DFT results

compound; symmetry; system; functional; remark; result
CH3NCH2(ads) on Mo3Si(110) with Si termination and a precoverage of 17.7 Si/nm²; -; surface cell area 1.35 nm²; r2SCAN+rVV10//rev-vdW-DF2; "the same calculation in rev-vdW-DF2 missed its lab check on clean surfaces; the search may have missed a lower arrangement of the layer"; "adsorbate binding energy (negative = attractive) -2.39 eV; change in adsorbate binding energy from the clean surface (positive = weakened, negative = strengthened) -0.65 eV"
rutile tin(IV) oxide; -; Tc_Sn, M_tot = 1 μ_B at q = +2, M_tot = 2 μ_B at q = +1; HISS; such barriers missed their lab check, and real ones can be far lower; "classical electron capture barrier at charge +2 from the configuration coordinate diagram 1.37 eV; Marcus barrier height for electron trapping at the defect with charge +2 1.30 eV; hole capture barrier Eb (classical, CCD, initial charge state q = +1) 0.00 eV; hole capture barrier from Marcus theory (initial charge state +1) 0.00 eV"
near-interface H interstitial in GeO2/Ge(001); -; 7.7 Å on the Ge side of interface 2, coordinated by 2 Ge at charge +1 and by 1 Ge at charge -1; DFT-HSE06; one site in one model; "integrated spin density in charge state 0 1 μB; length of the shortest bond formed by the H atom, with Ge, charge state 0 1.682 angstrom; net atomic charge on the H atom from IAO population analysis, charge state 0 -0.07 e; largest Hirshfeld atomic magnetic moment, on Ge, in charge state 0 0.22 μB"
shorted capacitor of wurtzite Al0.67Sc0.33N (0001) on Mo(110) and under Ru(0001); -; 8 cation planes thick, ordered alloy with zigzag chains of the rarer cation, bcc Mo and hcp Ru strained to fit the film, abrupt single-domain model; TASK on r2SCAN+rVV10 geometries; not checked against measurements; Δ[(φn,top + φn,bottom)/2] between polarization states (up − down) -0.15 eV
c-elemental silicon; -; Te_Si-Bi_Si, M_tot = 0 μ_B at q = +1, M_tot = 1 μ_B at q = 0; DD-r2SCAN; "it has rearranged away from the named sites; such values missed their lab check"; "spectral width of the emission at T = 0 K (e⁻ capture, initial q = +1) 0.06 eV; full width at half maximum of the emission band at 0 K for hole capture at charge 0 0.07 eV"
SiO2/Si(001) (model 3); -; Si dangling bond (backed by three Si, a centre of the Pb family) with added O near the interface, 0.9 Å deep in Si, measured from interface 1; TASK; "one site in one model; shallow levels aren't counted; a lower structure may be missing; the passivant also bonds to other atoms; includes a wider rearrangement of the stack; its rebonding leaves an atom further out short of a bond"; "stable defect charge at EF − EV = 0, with EV that of Si 0.00 e; thermodynamically stable charge state for EF at the Si CBM -1 e"
atomic F on the Mo(110) surface; -; the most weakly bound atom of an adsorbed layer of 10.7 F atoms/nm² (6 per cell), with the others left on the surface, most stable site; rev-vdW-DF2; -; "vertical position of F above the clean surface's outermost atoms 1.56 angstrom; shortest F–Mo distance 2.11 angstrom; shortest distance from this fluorine atom to another fluorine atom of the layer 2.66 angstrom; q_Bader(F) -0.67 e"
zincblende indium monophosphide; -; P_In-Cd_In, charge -1, C1 symmetry, local vibrational mode: the highest of 10; HSE06 at r2SCAN's lattice; -; harmonic vibrational frequency (64-site supercell, single k-point) 428 1/cm
dissociation of adsorbed Ru(dmpd)2 into adsorbed Ru(CH3C(CH)CHC(CH2)CH3)(dmpd) and adsorbed H on Ru(10-15) carrying 5.9 preadsorbed CO per nm²; -; 1.69 nm² cell, dmpd: 2,4-dimethylpentadienyl; optB88-vdW//rev-vdW-DF2; "the same calculation in rev-vdW-DF2 missed its lab check on clean surfaces' barriers; it binds differently on the clean surface"; coverage-induced shift of the transition-state energy from its clean-surface value, both relative to the gas phase 1.08 eV
reaction Al(acac)Cl* → Al(acac)* + Cl* on Al-terminated Ni2Al3(10-11); -; acac: acetylacetonate; RPBE//rev-vdW-DF2; the saddle has no imaginary mode on a rigid slab; transition-state energy relative to the adsorbed reactant 0.81 eV
reaction of GeH4 with HN(CH3)2 to form GeH3N(CH3)2 and H2 in the gas phase; -; -; ωB97M-V//ωB97X-D3(BJ); this method missed its lab check on activation energies; enthalpy barrier at 298 K with respect to the free reactants on the singlet potential energy surface 177.4 kJ mol⁻¹
InAl3As4; P-43m; Pt_In, alloy with an ordered atomic arrangement; DFT-HSE06; -; "Pt–As nearest-neighbour bond length for charge +1 2.43 angstrom; displacement of Pt from the lattice site in charge state +1 0.14 angstrom; Pt–As nearest-neighbour bond length for charge 0 2.47 angstrom; displacement of Pt from the lattice site in charge state 0 0.01 angstrom; Pt–As nearest-neighbour bond length for charge -1 2.44 angstrom; displacement of Pt from the lattice site in charge state -1 0.19 angstrom"